C10H8Br2CdI2N2 (P21/c)
functional: r2SCAN+rVV10 shifted to the HSE06 gap
refractive index in the long-wavelength limit: 1.89
electronic contribution to the dielectric constant: 3.58
real part of the complex refractive index at 589 nm: 1.95
long-wavelength birefringence: 0.285
refractive-index anisotropy at 589 nm: 0.315
Abbe's number: 22

AuMgSc (P63/mmc)
functional: r²SCAN
Sc 3d orbital occupancy per atom: 2.1
Sc 3d-band center vs. EF (occupied states): -1.87 eV
Au 5d orbital occupancy per atom: 9.6
Au 5d-band center vs. EF (occupied states): -5.10 eV

HfMnLi4O6 (C2)
functional: r2SCAN+U
Vzz at the Mn nucleus: -0.59 ×10²¹ V/m²
η of the EFG at Mn: 0.64
abs(CQ) for Mn: 4.74 MHz
highest NQR transition frequency for Mn: 1.33 MHz
Vzz at the Hf nucleus: 14.1 ×10²¹ V/m²
η of the EFG at Hf: 0.09

Al8Y3La (P3m1)
functional: r²SCAN
ρλ product along the least favorable axis: 20.0 ×10⁻¹⁶ Ω m²